Compound & Space group & Functional & Result \\
\hline
orthorhombic KIrIn$_2$ & Cmcm, #63 & r2SCAN & net magnetization 0.00 Bohr magnetons per atom \\
tetragonal barium tritelluride (BaTe$_3$) & P$\bar{4}$2$_1$m, #113 & r2SCAN & ΔE$_f$ -1.07 eV/atom \\